Calculations on one absorbed water molecule (undissociated or split into a hydroxyl pair) in amorphous InGaZnO4 prepared at a cooling rate of 270 K/ps (at a site beside a void where it rests at charge 0 as two hydroxyls, with O bonded to Ga at 1.88 Å, In at 2.14 Å, and O bonded to Ga at 1.90 Å, In at 2.24 Å, Fermi level at the conduction band minimum, against water vapour) with hybrid DFT (HSE06) (remark: a learned potential made the glass; not checked against measurements, and a related check on crystals missed; without dispersion; one site in one model; includes a lasting rearrangement of the glass) yield an E_f (q = 0) of -1.22 eV.
With PBEsol + Boltzmann transport with a constant relaxation time, we obtain for AsLaNNi2 (Cmcm, orthorhombic) (relaxed using the r2SCAN functional, a the shortest axis and b the longest) (remark: the same calculation in r2SCAN missed its lab check on Hall coefficients for a constant mean free path; a component's sign depends on the scattering that is assumed) an ordinary RH at 295 K (H ∥ a, low-field limit, negative if electron-like) of -1.01 ×10⁻¹⁰ m³/C, an ordinary low-field Hall coefficient RH for B ∥ b at 295 K (negative for electrons) of 0.219 ×10⁻¹⁰ m³/C, an initial slope dρ_H/dB of the ordinary Hall resistivity at 295 K for B ∥ c (negative if electron-like) of -2.43 ×10⁻¹⁰ m³/C and a directional mean of the ordinary Hall coefficient for ωcτ ≪ 1 at 295 K (RH < 0 for electrons) of -1.07 ×10⁻¹⁰ m³/C.